DFT results

Ag6HgF8 in R-3 / r²SCAN / energy above hull: 52 meV/atom / cohesive energy: 2.85 eV/atom / density: 7.54 g/cm³ / formation energy with spin-orbit coupling: -1.190 eV/atom
HfNb2Pd9 in I4/mmm / r²SCAN / states at the Fermi level per eV per atom of its element (Hf 5d): 0.47 / states at the Fermi level per eV per atom of its element (Nb 4d): 0.83 / states at the Fermi level per eV per atom of its element (Pd 4d): 0.14
PbIn2ThBr8 in P2/m / r2SCAN+rVV10 / mean Bader charge (Pb): 1.22 e / mean Bader charge (In): 0.76 e / mean Bader charge (Th): 2.44 e / mean Bader charge (Br): -0.65 e
C14H20CuN4O12Zn in P-1 / r2SCAN+rVV10 / mean electron mass: 7.20 m_e
LaCo2Al9 in P6/mmm / r²SCAN / interband ε2 (0.5 eV): 36 / interband ε2 (0.75 eV): 26 / interband ε2 (1 eV): 29 / interband ε2 (1.25 eV): 38 / interband ε2 (1.5 eV): 48 / interband ε2 (2 eV): 32
LaCo3 in R-3m / r²SCAN / largest spin moment within a sphere: 1.90 μB
BaCuScSeS2 in Cmcm / r²SCAN / quadrupole coupling size (Cu): 8.57 MHz / highest NQR line (Cu): 4.94 MHz / field gradient Vzz (Sc): 0.98 ×10²¹ V/m² / field gradient's asymmetry (Sc): 0.19 / quadrupole coupling size (Sc): 5.19 MHz / highest NQR line (Sc): 1.11 MHz
NaLuPdO3 in C2/m / r²SCAN / quadrupole coupling size (Lu): 1476 MHz / highest NQR line (Lu): 310 MHz
RbMgVO4 in F-43m / r²SCAN / distance to the next valence band: 0.00 eV
CsFeAlF6 in Pnma / r2SCAN+U / nearest neighbours (Al–F): 1.79 Å / nearest neighbours (Fe–F): 1.99 Å / nearest neighbours (Cs–F): 3.06 Å
MgNi2Al in P4/mmm / r²SCAN / volume: 12.7 Å³/atom
Sr2Ca2In2N in I4_1/amd / r²SCAN / mean Bader basin volume (Sr): 20.7 Å³ / mean Bader basin volume (Ca): 16.3 Å³ / mean Bader basin volume (In): 48.2 Å³ / mean Bader basin volume (N): 21.7 Å³
Sc6TeSe3 in P21/m / r²SCAN / log moment slope with log volume: 0.35 / hydrostatic bulk modulus: 73.0 GPa
Zr6NiSn2 in P-62m / r²SCAN / interband ε2 (3 eV): 13 / interband ε2 (5 eV): 9.7
C20H44Li2N4 in P-1 / r2SCAN+rVV10 / gap slope with pressure: 216 meV/GPa / calculated gap slope with log volume: -2.44 eV / calculated least direct gap slope with log volume: -2.58 eV / hydrostatic bulk modulus: 11.3 GPa
BaAg6Bi2 in P4/mmm / r2SCAN+rVV10 / absorption of a small sphere in water (400 to 700 nm): 15 μm²/μm³ / absorption of a small sphere in water (700 to 1350 nm): 9.2 μm²/μm³
(ClO2)GeF5 in C222_1 / r2SCAN+rVV10 / electron density of states mass: 11 m_e / effective density of conduction states at 300 K: 9.3e+20 per cm³ / distance to the next conduction band: 0.00 eV / hole mass: 43 m_e / hole density of states mass: 23 m_e / effective density of valence states at 300 K: 2.7e+21 per cm³
CuZn2Ga in Cmcm / r²SCAN / mean Bader charge (Cu): -0.41 e / mean Bader charge (Zn): 0.17 e / mean Bader charge (Ga): 0.06 e
manganese(IV) selenite in P2_1/c / r2SCAN+U / effective density of valence states at 300 K: 1.5e+20 per cm³ / distance to the next valence band of its spin: 0.00 eV / distance to the valence top of the other spin: 0.24 eV
Hf2Ru5SiB2 in P4/mbm / r²SCAN / shear modulus: 142 GPa / Young's modulus: 363 GPa / Poisson ratio: 0.28 / density: 11.7 g/cm³ / hydrostatic bulk modulus: 270 GPa / universal anisotropy index: 0.13
CoRh5Ga4 in P4/mmm / r²SCAN / volume: 13.4 Å³/atom
Ba4Sm4Zn3PtO15 in P6_3mc / r²SCAN / electrons per atom (filled shells, Pt 5d): 7.6 / band centre from the valence band top (filled shells, Pt 5d): -3.61 eV / electrons per atom (filled shells, O 2p): 5.1 / band centre from the valence band top (filled shells, O 2p): -2.29 eV
Sc2FeAl4Si2 in I4/mmm / r²SCAN / nearest neighbours (Fe–Al): 2.39 Å / nearest neighbours (Al–Si): 2.71 Å / nearest neighbours (Sc–Si): 2.75 Å
Sc2AsTe in R-3m / r²SCAN / permittivity at 633 nm (ε1): 6.6 / permittivity at 633 nm (ε2): 7.9